Computed values

* YLu₇O₁₂ (I2₁2₁2₁): r2SCAN meta-GGA (remark: signs depend on the cell's orientation) nonlinear optical coefficient d14 0.14 pm/V
* cristobalite-like GeSe₂ (I4̄2d), calculated at 600 K: r²SCAN+rVV10 lattice thermal conductivity κL in the a direction 1.4 W/mK, κL,b 1.4 W/mK, κph ∥ c 2.2 W/mK
* SnAg₂Se₂S (Cmc2₁): r²SCAN+SOC (remark: The undoped crystal's own electrons and holes change the coefficient by 10 μV/K or more up to 10¹⁸ per cm³ at 300 K, up to 10¹⁹ at 600 K and up to 10²⁰ at 900 K, and the second set's often at heavier doping and lower temperature too. Those values, of which some even have their sign reversed, hang on the gap, and on giving electrons and holes the same relaxation time. r2SCAN usually makes a gap too narrow. HSE06 gives these bands a gap of 0.80 eV) intrinsic Saa(300 K) -317 μV K⁻¹, intrinsic Saa(600 K) -184 μV K⁻¹, intrinsic Saa(900 K) -148 μV K⁻¹, Seebeck coefficient Sb of the undoped material at 300 K -370 μV K⁻¹, Seebeck coefficient Sb of the undoped material at 600 K -176 μV K⁻¹, Seebeck coefficient Sb of the undoped material at 900 K -121 μV K⁻¹
* CuPtTeO6 (C2/c): r2SCAN meta-GGA largest phonon frequency in the Brillouin zone 681 1/cm, mean vibrational frequency 391 1/cm, TD derived from the average phonon frequency 751 K, maximum phonon gap 111 1/cm, energy of zero-point lattice vibrations 72.8 meV/atom, constant-volume specific heat (Cv, 298 K) 0.339 J/(g K)
* CeSrK₂Se₄ (P2/m): r²SCAN+rVV10 rms vibrational amplitude of potassium along a single axis at T = 298 K 0.136 Å, rms vibrational amplitude of strontium along a single axis at T = 298 K 0.104 Å, rms vibrational amplitude of cerium along a single axis at T = 298 K 0.091 Å, rms vibrational amplitude of selenium along a single axis at T = 298 K 0.106 Å
* ordered AgGa₀.₅Al₀.₅O₂ (I4̄), mobile holes (h⁺): HSE06+SOC Seebeck coefficient α for a doping density of 1e+18/cm³ at 600 K 830 μV K⁻¹, Seebeck coefficient α for a doping density of 1e+19/cm³ at 600 K 632 μV K⁻¹, Seebeck coefficient α for a doping density of 1e+20/cm³ at 600 K 434 μV K⁻¹, Seebeck coefficient α for a doping density of 1e+21/cm³ at 600 K 236 μV K⁻¹
* AgGeBO₄ (I4̄), n-type carriers: r²SCAN+SOC Seebeck coefficient α for a doping density of 1e+18/cm³ at 900 K -522 μV K⁻¹, Seebeck coefficient α for a doping density of 1e+19/cm³ at 900 K -326 μV K⁻¹, Seebeck coefficient α for a doping density of 1e+20/cm³ at 900 K -147 μV K⁻¹
* BaH₂SiP₄O₁₄ (P1̄), n-type carriers: HSE06+SOC Seebeck coefficient α for a doping density of 1e+18/cm³ at 600 K -504 μV K⁻¹, Seebeck coefficient α for a doping density of 1e+19/cm³ at 600 K -308 μV K⁻¹, Seebeck coefficient α for a doping density of 1e+20/cm³ at 600 K -132 μV K⁻¹